Calculated properties

Formula; Symmetry; Case; Method; DOS near EF (about ±0.4 eV) [states/eV per atom]
AlY3C3; Pmma, No. 51; -; hybrid DFT (HSE06); 0.247
Zn5AuY2; P21/m, No. 11; neutral Y-on-Au antisite, 32-atom cell; TM; 0.568